* vacancy on the C site near the SiO2-on-4H-SiC(11-20) interface, 4-fold Si-coordinated site in 4H-SiC, 6.9 Å away from interface 1: HISS (remark: one site in one model; a metastable level in HSE06; the same calculation in HSE06 missed its lab check) (0/-1) charge transition level above the VBM of 4H-SiC 3.22 eV, (-1/-2) charge transition level above the VBM of 4H-SiC 3.04 eV